First-principles data

* an O vacancy with added H near the interface of amorphous ZrO2 on amorphous SiO2, 0.3 Å into the amorphous ZrO2 from interface 1: HSE06 (remark: one site in one model; a lower structure may be missing; the passivant doesn't stay bonded at the defect; binding against interstitial H probably comes from the glass's unlike sites, not an attraction; includes a wider rearrangement of the stack; not checked against measurements) H binding energy relative to interstitial H 4.0 Å into a-SiO$_{2}$, positive if bound, E$_{F}$ at midgap of a-ZrO$_{2}$ 0.84 eV
* reaction SiH3Cl* → SiH2Cl* + H* on Si-terminated C54-TiSi2(111) precovered with 3.9 (Cp) per nm², 1.82 nm² cell: harmonic transition-state theory on r2SCAN+rVV10//rev-vdW-DF2 (remark: the same calculation in rev-vdW-DF2 missed its lab check on clean surfaces' barriers; the layer has a lower arrangement that the search missed; the barrier may be too high, as the path starts above the reactants' lowest state; the path may rise further; only an estimate, as no saddle converged) log10 of the forward rate constant in s⁻¹ at 200 °C -0.8, log10 of the forward rate constant in s⁻¹ at 300 °C 1.2, log10 of the forward rate constant in s⁻¹ at 400 °C 2.7, log10 of the reactive uptake coefficient at 300 °C, excluding site blocking by the layer -10.9
* Ga-Zn-O in the amorphous phase (Ga:Zn at. ratio 5:1), O atom (of a hydroxyl; neighbours Ga at 1.90 Å (which has 4 O), Ga at 2.01 Å (5 O); H at 1.001 Å; 1.0 Å from the defect) at interstitial H (charge -1; as a hydroxyl; nearest metals Ga at 2.3 Å, Ga at 2.4 Å, Ga at 2.6 Å, Zn at 2.7 Å and Ga at 3.1 Å): r2SCAN ΔSCF (remark: a learned potential made the glass; metals trap two of the electrons; without the cell's charged background, about 0.2 eV higher per unit of positive charge) O 1s core-level binding energy shift relative to the O average in the defect-free film 0.67 eV
* HfO$_{2}$ (orthorhombic, (100) orientation) on SiO$_{2}$ (amorphous), O atom (bonded to 1 H at 0.96 Å, 1 Si at 1.67 Å and 1 Hf at 2.30 Å; bonded to the added H; 0.9 Å into the amorphous SiO2 from the interface) at interstitial H (charge +1; 1.4 Å into the amorphous SiO2 from the interface) in a stack: PBEsol ΔSCF on HSE06 geometries (remark: atoms' shifts narrowly missed their lab check; one small model of the interface) O 1s BE shift vs. the same atom without the defect 3.26 eV, O 1s ΔBE, initial-state part (with defect minus without, same atom) 2.52 eV, core-hole screening contribution to the O 1s shift with respect to the same atom in the absence of the defect 0.74 eV
* regular Si–Si bond with an extra F near the interface of SiO$_{2}$ on Si$_{0.5}$Ge$_{0.5}$(001) at its own relaxed lattice constant, 0.7 Å into the Si0.5Ge0.5 from interface 2: r²SCAN (remark: one site in one model; a metastable level in HSE06; the passivant doesn't stay bonded at the defect; the same calculation in HSE06 missed its lab check) thermodynamic charge transition level ε(0/-1) referenced to the Si$_{0.5}$Ge$_{0.5}$ valence band maximum 0.12 eV
* low quartz (SiO$_{2}$), interstitial lithium atom complexed with gallium incorporated on the silicon sublattice, charge +1, spin 1/2, about C1 symmetry: DD-PBE0 on HSE06 geometries (remark: HSE06, which gave the structure, may spread the hole too far) total spin population on the Ga atoms -0.01 electrons, total spin population on the Li atoms 0.00 electrons, total spin population on the O atoms 1.02 electrons, total spin population on the Si atoms -0.01 electrons
* a shorted capacitor of tetragonal (P42/nmc) HfO2 (100) between Ru(0001) electrodes, 8 cation planes thick, clamped to the polar phase's lattice, pseudocubic indices, fourfold axis in the plane along the polar phase's long axis, hcp Ru strained to fit the film, abrupt single-domain model, planes counted from an interface, mean of both sides: r2SCAN+rVV10 (remark: not checked against measurements; the electrode is strained by up to 6.4%; the film's middle turned polar) Bader charge averaged over the cations in cation plane 1 2.46 e, Bader charge averaged over the cations in cation plane 2 2.65 e, Bader charge averaged over the cations in cation plane 3 2.66 e, Bader charge averaged over the cations in cation plane 4 2.66 e
* In-Ga-O in the amorphous phase (In:Ga at. ratio 1:2), O atom (bonded to 1 In and 2 Ga; 3.57 Å from the defect) at an O vacancy (charge +2; the missing O was bonded to 3 Ga; nearest metals Ga at 2.1 Å, Ga at 2.4 Å, Ga at 2.5 Å, In at 3.2 Å and Ga at 3.3 Å): HSE06 on r2SCAN geometries (remark: such values missed their lab check; a learned potential made the glass) C_Q(¹⁷O) 6.26 MHz
* OH/NH-terminated β-Si$_{3}$N$_{4}$(0001) (6.0 OH nm⁻², 6.0 NH nm⁻²), band of the antisymmetric Si-C stretch of CH3 bonded to Si (mixed with the rock of CH3 bonded to Si; one mode per cell) at the reacting site after the step O-H* + SiMe3(NMe2) → O-SiMe3* + HNMe2, 1.5 nm² cell: r2SCAN+rVV10 (remark: such values missed their lab check in r2SCAN+rVV10; the product may have lower forms) ν̃_harm 692 cm-1, ω$_{harm}$ (D in place of H) 558 cm-1
* reaction Rh(C2H4)2(acac)* → Rh(C2H4)2* + acac* on Rh(211) precovered with 7.9 O per nm², 1.78 nm² cell, acac: acetylacetonate: harmonic transition-state theory on r2SCAN+rVV10//rev-vdW-DF2 (remark: the same calculation in rev-vdW-DF2 missed its lab check on clean surfaces' barriers; the barrier may be too high, as the path starts above the reactants' lowest state; the saddle has no imaginary mode on a rigid slab; the layer rearranges into a higher form than its reference, and a lower one may exist; any barrier to entering the layer is left out; DFT didn't follow the whole path; the slab's lower magnetic state isn't used; may be too fast, as any rise to the separated fragments isn't counted) log10 of the reactive uptake coefficient at 300 °C, excluding site blocking by the layer -0.8
* NH$_{2}$ adlayer on the Al/Cu-terminated (001) surface of η2-CuAl (axis setting b < c < a), 1.23 nm² cell: rev-vdW-DF2 (remark: not checked against measurements; the surface itself rearranges) average formation energy per adsorbate with respect to NH$_{3}$ and H$_{2}$ gases, 4.1 adsorbates/nm² -0.99 eV, average formation energy per adsorbate with respect to NH$_{3}$ and H$_{2}$ gases, 5.7 adsorbates/nm² -0.92 eV, average formation energy per adsorbate with respect to NH$_{3}$ and H$_{2}$ gases, 8.1 adsorbates/nm² -0.81 eV
* reaction Ir(acac)(CO)$_{2}$* → Ir(CH$_{3}$C(O)CC(CH$_{3}$)O)(CO)$_{2}$* + H* on Ir(211) precovered with 6.6 CH$_{3}$ per nm², 1.82 nm² cell, acac: acetylacetonate: RPBE//rev-vdW-DF2 (remark: the reactant is unbound in this method, so this means little; the top lies below the separated reactants or products) reaction barrier measured from the adsorbed reactant -0.22 eV
* bare Mo(110), band of the C-H stretch of CH bonded to two C and two Mo (mixed with the antisymmetric C-H stretch of CH3 bonded to C; one mode per cell) at the reacting site after the step Pt(MeCp)Me3 → Pt(MeCp)Me2* + Me*, 1.1 nm² cell: PBEsol (remark: other bonds also changed, which the equation doesn't show; the product may have lower forms) average length of the stretching bonds 1.101 angstrom
* hydroxylated β-Ga2O3(010), with 5.8 terminal OH and 5.8 bridging OH per nm², reaction O-H* + Sn(OMe)4 → O-Sn(OMe)3* + MeOH (first ligand exchange), 1.37 nm² cell: HSE06-D3(BJ)//r2SCAN+rVV10 (remark: r2SCAN+rVV10 missed its lab check on barriers; a higher saddle may lie on the way; other bonds change too; the path ends above the lowest product, and the step's own rise may be far lower) overall kinetic barrier for reaction and desorption (largest cumulative climb between any state and a later one) 2.77 eV
* amorphous Ga-Zn oxide (Ga:Zn = 2:1), O atom (neighbours Ga at 1.86 Å (which has 4 O), Ga at 1.89 Å (4 O), Ga at 1.90 Å (4 O)), defect-free, quenched sample 8, 1 eV broadening, energy scale calibrated to ZnO's measured peak: LAK with a full core hole on r2SCAN geometries (remark: not checked against measurements; a learned potential made the glass) X-ray absorption cross-section σ at O K-edge peak 1 of 3 1.03 Mb, absolute height of the 2nd of 3 peaks in the oxygen K-edge absorption spectrum 1.25 Mb, maximum cross-section of the 3rd of 3 peaks in the O K-edge absorption spectrum 0.40 Mb
* Hf$_{2}$Si$_{2}$O$_{5}$N$_{2}$ glass, reaction Si-O + HBr → Si-Br + H-O of one molecule with one Si-O bond, at one 1.67 Å bond picked as typical, with the attacked Si bonded to 2 O and 2 N, and the leaving O to 2 Si at an angle of 129° to the bond: r2SCAN on r2SCAN+rVV10 geometries (remark: not checked against measurements; a learned potential made the glass; other bonds change too; the search is unsure in glasses with a metal) energy of the pre-reaction complex relative to the gas-phase molecule and the bare glass 2.37 eV
* Ga-Zn-O in the amorphous phase (Ga:Zn at. ratio 1:2), Zn atom (bonded to 5 O; 3.94 Å from the defect) at an O vacancy (charge 0; the missing O was bonded to 1 Ga and 3 Zn; nearest metals Ga at 1.4 Å, Zn at 1.6 Å, Zn at 2.2 Å, Zn at 2.3 Å and Zn at 3.2 Å): r²SCAN (remark: not checked against measurements; a learned potential made the glass; with the core hole its sign may differ) Zn 1s BE shift (initial state only) vs. mean Zn BE of the defect-free film -0.03 eV, initial-state contribution to the Zn 1s binding energy shift, referenced to the same atom with no defect present -0.11 eV
* m-ZrO$_{2}$, titanium incorporated on the zirconium sublattice complexed with lanthanum incorporated on the zirconium sublattice, charge 0, spin 1/2, about C1 symmetry, nucleus: O with 3 Zr at 2.06 to 2.14 Å, 2.68 Å from the atom with the most spin: r2SCAN on HSE06 geometries (remark: a lower, rearranged state exists; the sign means little, as η is near 1) nuclear quadrupole coupling constant of ¹⁷O -0.40 MHz
* an O vacancy with 2 N in place of 2 O beside it near the interface of orthorhombic Hf0.5Zr0.5O2(100) on amorphous SiO2, 0.3 Å into the orthorhombic Hf0.5Zr0.5O2 from interface 1: HISS (remark: one site in one model; a metastable level in HSE06; the same calculation in HSE06 missed its lab check) E$_{t}$ − E$_{V}$ (-1/-2, o-Hf$_{0.5}$Zr$_{0.5}$O$_{2}$) 4.46 eV
* In-Zn-O in the amorphous phase (In:Zn at. ratio 1:2), Zn atom (bonded to 4 O; 3.41 Å from the defect) at an O vacancy (charge +2; the missing O was bonded to 2 In and 2 Zn; nearest metals In at 2.2 Å, Zn at 2.2 Å, In at 2.3 Å, Zn at 2.8 Å and Zn at 3.4 Å): r²SCAN (remark: not checked against measurements; a learned potential made the glass; without the cell's charged background, about 0.2 eV higher per unit of positive charge; with the core hole its sign may differ) Zn 1s BE shift (initial state only) vs. mean Zn BE of the defect-free film 0.08 eV, initial-state contribution to the Zn 1s binding energy shift, referenced to the same atom with no defect present 0.00 eV
* Si–O scission in Si(OH)$_{2}$F-OH(aq) by H$_{3}$PO$_{4}$ + H$_{3}$O⁺, 3 further explicit waters, etchant at 1 mol/L, its parts already together, associative path: ωB97M-V/C-PCM//B3LYP-D4 (remark: this method missed its lab check) Gibbs energy change ΔG for forming the prereaction complex from the separated reactants at 25 °C 26.7 kJ mol⁻¹, G$_{rel}$ of the 1st TS (forming Si–O bond, 25 °C, zero at separated reactants) 57.9 kJ mol⁻¹, Gibbs free energy at 25 °C of adduct intermediate Int1 referenced to the infinitely separated reactants 40.3 kJ mol⁻¹, free energy of the hydrogen-transfer transition state TS2 with respect to the isolated reactants at 25 °C 52.3 kJ mol⁻¹, ΔG(separated reactants → adduct Int2) at 25 °C 32.6 kJ mol⁻¹, G$_{rel}$ of the 3rd intermediate (adduct, T = 25 °C, zero at isolated reactants) 26.3 kJ mol⁻¹
* the aqueous cleavage of the Si-Si bond of Si(OH)3-SiH2CH3 (a cluster model of carbon-doped silicon) by F⁻, 3 further explicit waters, etchant at 1 mol/L, associative path: ωB97M-V/SMD//B3LYP-D4 (remark: this method missed its lab check; in ωB97M-V/SMD it lies below a neighboring minimum, so is no barrier from that side) ΔG(TS3, H transfer) vs. separated reactants at 25 °C 46.3 kJ mol⁻¹
* amorphous phase of Ru$_{45}$W$_{30}$N$_{25}$, melt-quenched: PBEsol (remark: a learned potential made the glass) typical nearest-neighbour N–N separation 2.65 angstrom, typical d(N–nearest W) 2.01 angstrom, typical d(N–nearest Ru) 2.04 angstrom, typical nearest-neighbour W–W separation 2.82 angstrom, typical d(W–nearest Ru) 2.56 angstrom, typical nearest-neighbour Ru–Ru separation 2.57 angstrom
* gaseous SnMe3(OPh), name: trimethyl(phenoxo)tin: G0W0@ωB97X-D3(BJ)//ωB97X-D3(BJ) vertical ionization energy from occupied level 1 (counted from the HOMO, degenerate levels as one) 7.9 eV
* amorphous oxide with a metal composition of In:Ga:Zn = 10:1:1, O atom (bonded to 4 In; 2.66 Å from the defect) at an O vacancy with one H 2.6 Å away (charge -1; as H on metal; the missing O was bonded to 3 In; the metals nearest to the vacant site are In at 1.9 Å, In at 2.2 Å, In at 2.3 Å, In at 2.9 Å and Zn at 3.2 Å): r²SCAN (remark: not checked against measurements; a learned potential made the glass; it may ionize in a larger cell; metals trap two of the electrons, and in HSE06 such forms are almost never as stable as charge +1; without the cell's charged background, about 0.2 eV higher per unit of positive charge; with the core hole its sign may differ) O 1s BE shift (initial state only) vs. mean O BE of the defect-free film 0.15 eV, initial-state contribution to the O 1s binding energy shift, referenced to the same atom with no defect present -0.03 eV
* reaction Ru(EtCp)2* → Ru(EtCp)* + (EtCp)* on Ru(10-15) precovered with 5.9 NH per nm², 1.69 nm² cell: rev-vdW-DF2 (remark: this method missed its lab check on clean surfaces' barriers; the barrier may be too high, as the path starts above the reactants' lowest state; the layer rearranges into a higher form than its reference, and a lower one may exist; the search may have missed a lower arrangement of the layer) apparent activation barrier, referenced to the gas-phase reactant -0.74 eV, TS energy shift, covered minus clean surface, gas-referenced 2.28 eV
* gaseous OsC10H17 in the saturated vapor over solid Os2(C5Me5)2H4, molecular crystal, space group P2/c, 2 formula units per primitive cell: PBE0-D4//rev-vdW-DF2 (remark: the same calculation in rev-vdW-DF2 missed its lab check on differences between like compounds; melting and decomposition are ignored; this method overstates metal-organics' vapor pressures, on average over tenfold; a very soft mode may overstate the entropy and pressure) mole fraction at the temperature giving a vapor pressure of 1 Torr 3.7e-24
* α-Al2O3 (R-3c), interstitial Ta, net spin 1 μB at charge +4 and 0 μB at charge +3: r²SCAN (remark: the same atoms are lower as another defect; an unsure charge correction; one vibration describes it poorly; such values missed their lab check) S (q = +4, from the q = +3 geometry) 33, 1D effective phonon energy ħΩ, charge +4, +4/+3 CCD 33 meV, S (q = +3, from the q = +4 geometry) 43, 1D effective phonon energy ħΩ, charge +3, +4/+3 CCD 51 meV, luminescence band width at 0 K for capture of an electron by the defect with charge +4 0.59 eV, FWHM at 0 K of the luminescence from hole capture by a centre of charge +3 0.59 eV
* amorphous oxide with a metal composition of In:Ga:Zn = 3:2:1, O atom (bonded to 2 In and 1 Zn; 2.95 Å from the defect) at interstitial H (charge -1; as a hydroxyl; nearest metals In at 2.5 Å, In at 2.6 Å, Ga at 2.6 Å, In at 2.6 Å and In at 2.8 Å): r²SCAN (remark: not checked against measurements; a learned potential made the glass; it may ionize in a larger cell; metals trap two of the electrons, and in HSE06 such forms are almost never as stable as charge +1; without the cell's charged background, about 0.2 eV higher per unit of positive charge; with the core hole its sign may differ) O 1s BE shift (initial state only) vs. mean O BE of the defect-free film -0.18 eV, initial-state contribution to the O 1s binding energy shift, referenced to the same atom with no defect present 0.04 eV
* gallium arsenide GaAs (F-43m), ordered alloy with Bi on 1 of 8 As sites, neutral Ga8As7Bi cell of symmetry F-43m, in tension along [111], other stresses relaxed: HSE06 on r2SCAN geometries (remark: not checked against measurements; a rough estimate, from a coarse k-mesh; earlier instabilities weren't tested) theoretical tensile strength (estimated at the strain of the r2SCAN stress peak) 11.8 GPa
* hydroxylated monoclinic HfO$_{2}$ (-111) facet with 2.3 terminal OH and 2.3 μ-OH groups per nm², surface Hf atom (bonded to 6 O and H; 1.6 Å below the adsorbate-free surface's top heavy atom) beside the adsorbed product of the step O-SiH2(NEt2)* + H2O → O-SiH2(OH)* + HNEt2 (earlier: SiH2(NEt2)2 binds at O-H and loses NEt2 as HNEt2), coverage 0.76 per nm²: PBEsol ΔSCF on r2SCAN+rVV10 geometries (remark: its lab check passed, but had no case like this; the product may have lower forms; less sure for a transition metal in a compound) Hf 4f7/2 binding energy shift relative to the substrate peak 0.02 eV
* Al+Ta co-substituted Hf$_{0.5}$Zr$_{0.5}$O$_{2}$ with the tetragonal P42/nmc structure (cation-site fractions: 6.25% Al, 6.25% Ta), clamped to the polar phase's (001) plane at 0% biaxial strain, in its own lowest orientation, one quasi-random Hf14Zr14Al2Ta2O64 cell: r2SCAN+rVV10 (remark: the tetragonal cell is distorted, and is tetragonal only on average) CN_eff(Ta) 5.9, mean bond distance of Ta to its bonded neighbours 2.002 angstrom, CN_eff(O) 3.0, mean bond distance of O to its bonded neighbours 2.090 angstrom